## surface reaction RhCl(ads) + H(ads) → Rh(ads) + HCl(ads) on Rh(100)
optB88-vdW//rev-vdW-DF2 results
remark: the same calculation in rev-vdW-DF2 missed its lab check; freeing the products takes more than this barrier; no saddle, and the path may rise further; a reactant or product has no intact minimum
barrier along the proposed path, relative to the separately adsorbed reactants: 1.48 eV

## elementary step NH3(ads) + I(ads) → NH2(ads) + HI(ads) on the Al-terminated (100) surface of NiAl
optB88-vdW//rev-vdW-DF2 results
remark: the same calculation in rev-vdW-DF2 missed its lab check; no saddle, and the path may rise further
barrier along the proposed path, relative to the separately adsorbed reactants: 1.95 eV

## the reaction N2H4* + Br* → NH2NH* + HBr* on Mo/N-terminated β-Mo2N(001)
RPBE//rev-vdW-DF2 results
remark: a lower minimum lies just before the saddle; no saddle, and the path may rise further
barrier along the proposed path, relative to the separately adsorbed reactants: 1.62 eV

## the reaction ScI2* + H* → ScI* + HI* on Sc/Si-terminated ScSi(010) (axes c < a < b)
rev-vdW-DF2 results
remark: this method missed its lab check; close to its periodic image, so may depend on the cell's size; a lower minimum lies just before the saddle; no saddle, and the path may rise further; the top lies below the separated reactants or products
barrier along the proposed path, relative to the separately adsorbed reactants: 2.46 eV